First-principles data

According to ωB97M-V//ωB97X-D3(BJ), the gas-phase dissociation BMe2(O2CH) → BMe(O2CH) + CH3 (remark: not checked against measurements) has a bond strength (BDE, 0 K) of 3.47 eV. At the CCSD(T)//ωB97X-D3(BJ) level, the splitting of a free SiF$_2$(OH) molecule into neutral SiF(OH) and F fragments (remark: not checked against measurements) shows a bond strength (BDE, 0 K) of 4.51 eV. At the r2SCAN-D4//ωB97X-D3(BJ) level, the gas-phase dissociation AlH(CF3) → Al(CF3) + H (remark: not checked against measurements) shows a bond strength (BDE, 0 K) of 2.13 eV. At the r2SCAN-D4//ωB97X-D3(BJ) level, the splitting of a free GeH$_2$(NH$_2$)$_2$ molecule into neutral GeH(NH$_2$)$_2$ and H fragments (remark: not checked against measurements) shows a bond strength (BDE, 0 K) of 3.26 eV. According to CCSD(T)//ωB97X-D3(BJ), the gas-phase dissociation CoCp(CO)2 → Co(CO)2 + Cp (remark: not checked against measurements; some of this molecule's thresholds have a large triples correction) has a bond strength (BDE, 0 K) of 4.17 eV. At the r2SCAN-D4//ωB97X-D3(BJ) level, the gas-phase dissociation Rh(MeCp)(C4H6) → Rh(C4H6) + MeCp (ligand: butadiene) (remark: not checked against measurements) shows a bond strength (BDE, 0 K) of 4.36 eV. At the r2SCAN-D4//ωB97X-D3(BJ) level, the gas-phase dissociation CuCp(CO) → CuCp + CO (remark: not checked against measurements) shows a bond strength (BDE, 0 K) of 2.62 eV. According to PBE0-D3(BJ)//ωB97X-D3(BJ), the gas-phase dissociation WFCl2 → WCl2 + F (remark: not checked against measurements; a ground state's spin is unsure) has a bond strength (BDE, 0 K) of 5.62 eV. According to CCSD(T)//ωB97X-D3(BJ), AlH(NCO)(g) dissociating to AlH(g) and NCO(g) (remark: not checked against measurements) has a bond strength (BDE, 0 K) of 3.78 eV. According to r2SCAN-D4//ωB97X-D3(BJ), the gas-phase dissociation RhMe(CO)2 → Rh(CO)2 + CH3 (remark: not checked against measurements) has a bond strength (BDE, 0 K) of 2.19 eV. According to r2SCAN-D4//ωB97X-D3(BJ), the gas-phase dissociation GaMePh → GaMe + Ph (remark: not checked against measurements) has a bond strength (BDE, 0 K) of 1.85 eV. According to ωB97M-V//ωB97X-D3(BJ), the gas-phase dissociation 4-FC6H4NH2 → C6H5FN (SMILES [NH]c1ccc(F)cc1) + H (parent molecule: 4-fluoroaniline) (remark: not checked against measurements) has a bond strength (BDE, 0 K) of 3.83 eV. At the PBE0-D3(BJ)//ωB97X-D3(BJ) level, the splitting of a free CF$_4$ molecule into neutral CF$_3$ and F fragments (remark: not checked against measurements) shows a bond strength (BDE, 0 K) of 5.40 eV. At the ωB97M-V//ωB97X-D3(BJ) level, the gas-phase dissociation InMe(vinyl) → InMe + C2H3 (remark: not checked against measurements) shows a bond strength (BDE, 0 K) of 1.46 eV. According to ωB97M-V//ωB97X-D3(BJ), the splitting of a free CHF$_3$ molecule into neutral CF$_3$ and H fragments (remark: not checked against measurements) has a bond strength (BDE, 0 K) of 4.53 eV. According to CCSD(T)//ωB97X-D3(BJ), the gas-phase dissociation Rh(CO)3 → Rh(CO)2 + CO (remark: not checked against measurements) has a bond strength (BDE, 0 K) of 1.36 eV. According to ωB97M-V//ωB97X-D3(BJ), the gas-phase dissociation Mo(NtBu)2Br2 → Mo(NtBu)Br2 + NtBu (remark: not checked against measurements; the double hybrid and the other functionals disagree) has a bond strength (BDE, 0 K) of 4.19 eV. According to r2SCAN-D4//ωB97X-D3(BJ), the gas-phase dissociation OsCp → Os + Cp (remark: not checked against measurements; a structure keeps a stray imaginary mode) has a bond strength (BDE, 0 K) of 3.50 eV. According to CCSD(T)//ωB97X-D3(BJ), the splitting of a free SiClBr$_2$ molecule into neutral SiClBr and Br fragments (remark: not checked against measurements) has a bond strength (BDE, 0 K) of 2.09 eV. According to B2GP-PLYP-D3(BJ)//ωB97X-D3(BJ), the gas-phase dissociation Sc(MeCp)2 → Sc(MeCp) + MeCp (remark: not checked against measurements) has a bond strength (BDE, 0 K) of 4.60 eV. According to CCSD(T)//ωB97X-D3(BJ), the gas-phase dissociation GaCl(OEt) → Ga(OEt) + Cl (remark: not checked against measurements) has a bond strength (BDE, 0 K) of 2.09 eV. According to PBE0-D3(BJ)//ωB97X-D3(BJ), the gas-phase dissociation WCl5(NHMe2) → WCl5 + HNMe2 (remark: not checked against measurements) has a bond strength (BDE, 0 K) of 1.32 eV. According to ωB97M-V//ωB97X-D3(BJ), the gas-phase fragmentation of Mg(OH) into atomic magnesium and OH (remark: not checked against measurements) has a bond strength (BDE, 0 K) of 2.85 eV. At the ωB97M-V//ωB97X-D3(BJ) level, the splitting of a free CuHF molecule into neutral CuH and F fragments (remark: not checked against measurements) shows a bond strength (BDE, 0 K) of 3.34 eV.